Computed values

[DFT-PBEsol] CaBa3Se4 [P4/mmm], -3% uniaxial strain parallel to [110]: theoretical lowest direct bandgap = 1.614 eV
[HSE06+D3] BBr3 [P63/m], P = 4 GPa: theoretical lowest direct bandgap = 4.700 eV
[HSE12s] Co4Ga3Ge [P4/mmm], +0.5% uniaxial strain along [110]: density of states within about 0.2 eV of the Fermi energy = 0.347 states/eV per atom, degree of spin polarisation around EF = -41.04 %, largest local spin magnetic moment μ_spin = 2.008 μ_B, E_strain = 0.005 meV per atom, σ (uniaxial, tension positive) = 0.108 GPa
[SCAN] MgInPd2 [Fm-3m]: density of states within about 0.2 eV of the Fermi energy = 0.360 states/eV per atom, average vF = 9.990 10⁵ m/s